First-principles data

According to DD-r²SCAN, a defect pair of a H interstitial and a Mg-on-Al substitution in corundum (Al₂O₃) (net spin 0 μB at charge 0 and 1 μB at charge -1, in a metastable form at charge 0) (remark: one charge is never the lowest (negative U); one vibration describes it poorly; from an extrapolated curve; such values missed their lab check) has a Huang-Rhys parameter for charge state -1, from the relaxed geometry of charge state 0 of 63.